Compound  System  Functional  Remark  Result
gallium-doped Al0.83Sc0.17N, hexagonal BN-like polymorph with planarity enforced, 8.33% cation-site doping  no applied stress, one SQS realization with cell contents Al36Sc8Ga4N48  r2SCAN+rVV10  -  ECN(Al) 4.6; average first-shell bond length of Al 1.961 Å; ECN(Ga) 4.6; average first-shell bond length of Ga 1.999 Å; ECN(Sc) 4.9; average first-shell bond length of Sc 2.096 Å
amorphous Na2Si2O5  reaction Si-O + H2O → Si-OH + H-O of one molecule with one Si-O bond, at one 1.57 Å bond picked for a low transition state, with the attacked Si bonded to 4 O, and the leaving O to 1 Si and 3 Na at angles of 119°, 119° and 120° to the bond  r2SCAN+rVV10  barely checked against measurements; a learned potential made the glass; other bonds change too; probably about 0.2 eV too low, to judge by coupled cluster on molecules; the search is unsure in glasses with a metal; the attacked bond doesn't fully break  energy of the transition state with respect to the separated reactants (free molecule and glass) 0.00 eV
silicon (100)-(2×1) with a single hydrogen on each dimer atom  etch step (*Si)2(*SiH)GeF + HF(g) + H2O(g) → (*Si)2GeF2 + *SiH2 + H2O(g) (HF breaking the Ge-Si dimer bond, with H2O as the proton's relay; Ge in place of the reacting Si atom), periodic surface cell, 1.18 nm² in area  r2SCAN+rVV10  this method missed its lab check on barriers  forward activation barrier starting from the adsorbed reactant 1.52 eV; energy of the TS referenced to the separated reactants 0.54 eV; reverse activation barrier relative to the adsorbed products 1.61 eV
indium gallium oxide (amorphous, 1 In per 5 Ga)  Ga atom (bonded to 4 O; to 5 O without the defect; 2.36 Å from the defect) at an O vacancy holding one H (charge +1; as H on metal; the missing O was bonded to 1 In and 3 Ga; nearest metals Ga at 2.0 Å, In at 2.3 Å, Ga at 2.4 Å, Ga at 2.9 Å and In at 3.6 Å)  r2SCAN  such values missed their lab check; a learned potential made the glass  ⁷¹Ga quadrupolar coupling constant C_Q 22.5 MHz; asymmetry parameter η of the electric field gradient tensor 0.23
Sn_Ga + H near the interface of amorphous Al2O3 on amorphous InGaZnO4  within non-crystalline InGaZnO4, 2.5 Å from interface no. 1  TASK  one site in one model; shallow levels aren't counted; includes a wider rearrangement of the stack  stable charge state at the VBM of amorphous InGaZnO4 2 e; stable charge state with the Fermi level at the conduction band minimum of a-InGaZnO4 0.00 e
rhombohedral barium titanate  Cr_i  r2SCAN  -  r_min(Cr–O), charge state q = +6 1.62 Å; r_min(Cr–O), charge state q = +5 1.60 Å; r_min(Cr–O), charge state q = +4 1.80 Å; r_min(Cr–O), charge state q = +2 1.94 Å
amorphous InGaZnO4  In atom (bonded to 5 O and 1 H; to 5 O without the defect; 2.17 Å from the defect) at an O vacancy holding two H (charge 0; as two H on metals; the missing O was bonded to 1 In, 1 Ga and 1 Zn; nearest metals Ga at 1.9 Å, Zn at 2.3 Å, In at 2.5 Å, Ga at 2.8 Å and Ga at 3.1 Å)  r2SCAN  not checked against measurements; a learned potential made the glass; includes a lasting rearrangement of the glass; with the core hole its sign may differ  initial-state contribution to the In 1s binding energy shift from the average over In atoms in the defect-free film -0.34 eV; initial-state In 1s core-level binding energy shift relative to the same atom in the defect-free structure -0.11 eV
antipolar orthorhombic (Pbca) Hf0.5Zr0.5O2 with Ca on 3.12% of the cation sites and compensating vacancies on 1.56% of the O sites  clamped to the polar phase's (111) plane at +2% biaxial strain, in its own lowest orientation, one quasi-random Zr16Hf15CaO63 cell  r2SCAN  not checked against measurements  total energy relative to the ferroelectric orthorhombic (Pca2_1) film -0.7 meV per formula unit